First-principles data

CoTa2 (space group I4/mcm), (211) face by the study of a molecule's splitting in DFT (r²SCAN, on a path from the gas that only a learned potential relaxed) (remark: on (211)) → energy barrier for dissociating gaseous H2 on the surface (r²SCAN) 0 eV
GaNi7Si16 (space group Fm-3m) by DFT-r2SCAN → ΔEf -0.20 eV/atom
ZnAlAsS (space group R3m) by HSE06+D3 → magnetization M 0.00 μB/atom
RhRu6Ta5 (space group Immm) by DFT-r2SCAN → mass density 14.47 g cm⁻³, energy relative to the most stable decomposition products 31 meV/atom, E_coh 7.33 eV/atom, total density of states (TDOS) at EF 0.51 per eV per atom